Crystal & Space group & Theory & Result \\
\hline
Sc3AlSi2 & Immm & DFT-r2SCAN & 3d orbital population per Sc atom (occupied states) 1.9; occupied Sc 3d band center relative to the Fermi level -1.83 eV; 3p orbital population per Al atom (occupied states) 2.3; occupied Al 3p band center relative to the Fermi level -3.51 eV; 3p orbital population per Si atom (occupied states) 3.3; occupied Si 3p band center relative to the Fermi level -2.59 eV \\
InSe2O5F & C2221 & DFT-r2SCAN & 5s orbital population per In atom (occupied states) 0.5; occupied In 5s band centre relative to the VBM -5.66 eV; 5p orbital population per In atom (occupied states) 0.7; occupied In 5p band centre relative to the VBM -4.16 eV; 4p orbital population per Se atom (occupied states) 2.1; occupied Se 4p band centre relative to the VBM -4.65 eV \\
LiSrGaN2 & C2/m & DFT-r2SCAN & 4s orbital population per Ga atom (occupied states) 0.8; occupied Ga 4s band centre relative to the VBM -7.24 eV; 4p orbital population per Ga atom (occupied states) 1.2; occupied Ga 4p band centre relative to the VBM -3.04 eV; 2p orbital population per N atom (occupied states) 4.5; occupied N 2p band centre relative to the VBM -1.74 eV \\
BaPdAuGaSn & P4/nmm & DFT-r2SCAN & 4s orbital population per Ga atom (occupied states) 1.4; occupied Ga 4s band center relative to the Fermi level -6.50 eV; 4p orbital population per Ga atom (occupied states) 2.3; occupied Ga 4p band center relative to the Fermi level -2.61 eV; 5s orbital population per Sn atom (occupied states) 1.6; occupied Sn 5s band center relative to the Fermi level -7.06 eV \\
BaLaBiO4 & Imma & DFT-r2SCAN & 6s orbital population per Bi atom (occupied states) 1.8; occupied Bi 6s band centre relative to the VBM -8.43 eV; 6p orbital population per Bi atom (occupied states) 1.4; occupied Bi 6p band centre relative to the VBM -3.66 eV; 2p orbital population per O atom (occupied states) 5.0; occupied O 2p band centre relative to the VBM -2.18 eV \\
dicopper selenide & C2/m & r²SCAN+rVV10 & 3d orbital population per Cu atom (occupied states) 9.8; occupied Cu 3d band center relative to the Fermi level -2.97 eV; 4p orbital population per Se atom (occupied states) 4.7; occupied Se 4p band center relative to the Fermi level -4.06 eV \\
LaMnRuC2 & I-4m2 & DFT-r2SCAN & 4d orbital population per Ru atom (occupied states) 7.0; occupied Ru 4d band center relative to the Fermi level -3.87 eV; 2p orbital population per C atom (occupied states) 3.2; occupied C 2p band center relative to the Fermi level -4.30 eV \\
CrAsS & P213 & DFT-r2SCAN & 3d orbital population per Cr atom (occupied states) 4.8; occupied Cr 3d band centre relative to the VBM -1.73 eV; 4s orbital population per As atom (occupied states) 1.7; occupied As 4s band centre relative to the VBM -10.08 eV; 4p orbital population per As atom (occupied states) 3.5; occupied As 4p band centre relative to the VBM -2.41 eV \\
CdAl4O7 & C2/c & DFT-r2SCAN & 4d orbital population per Cd atom (occupied states) 9.9; occupied Cd 4d band centre relative to the VBM -6.00 eV; 3p orbital population per Al atom (occupied states) 0.7; occupied Al 3p band centre relative to the VBM -3.51 eV; 2p orbital population per O atom (occupied states) 5.2; occupied O 2p band centre relative to the VBM -2.51 eV \\
PrRe4Si2 & Cmmm & DFT-r2SCAN & 5d orbital population per Pr atom (occupied states) 2.3; occupied Pr 5d band center relative to the Fermi level -2.42 eV; 5d orbital population per Re atom (occupied states) 5.9; occupied Re 5d band center relative to the Fermi level -2.91 eV; 3p orbital population per Si atom (occupied states) 2.9; occupied Si 3p band center relative to the Fermi level -3.31 eV \\
Sc3HfAl8 & P3m1 & DFT-r2SCAN & 3d orbital population per Sc atom (occupied states) 1.9; occupied Sc 3d band center relative to the Fermi level -1.48 eV; 5d orbital population per Hf atom (occupied states) 3.2; occupied Hf 5d band center relative to the Fermi level -1.79 eV; 3p orbital population per Al atom (occupied states) 2.4; occupied Al 3p band center relative to the Fermi level -3.55 eV \\
Sr2PtGe2 & C2/m & DFT-r2SCAN & 5d orbital population per Pt atom (occupied states) 9.1; occupied Pt 5d band center relative to the Fermi level -3.43 eV; 4s orbital population per Ge atom (occupied states) 1.6; occupied Ge 4s band center relative to the Fermi level -8.29 eV; 4p orbital population per Ge atom (occupied states) 3.4; occupied Ge 4p band center relative to the Fermi level -2.25 eV \\